DFT (r2SCAN) predicts that Ge2V (0001) in P6222 (outermost layer Ge2V, subsurface Ge2V) has a vacuum work function of 4.3 eV.

DFT (r2SCAN) gives the (001) surface of Y2MgFeC in P4/mmm (ending in half a plane of MgFe over Y2C) a vacuum work function of 3.5 eV.

DFT (r2SCAN) predicts that Cr3NRh (100) in Pm-3m (outermost layer CrRh, subsurface Cr2N) has a vacuum work function of 4.1 eV.

DFT (r2SCAN) gives Au2Gd5Sb (110) in I4/mcm (outermost layer a half-occupied layer of Gd, subsurface Gd2Sb2) a vacuum work function of 3.1 eV.

r2SCAN+rVV10 gives the (10-11) surface of BaPdSb in P-6m2 (ending in Sb over Ba) a vacuum work function of 3.8 eV.

DFT (r2SCAN) gives RuSiY (101) in Pnma (outermost layer Y, subsurface YSi) a vacuum work function of 2.9 eV.

DFT (r2SCAN) gives AsLaO (001) in P21/m (outermost layer La, subsurface O) a vacuum work function of 3.3 eV.

DFT (r2SCAN) predicts that the (111) surface of PtIn2 in Fm-3m (ending in In over Pt) has a vacuum work function of 4.2 eV.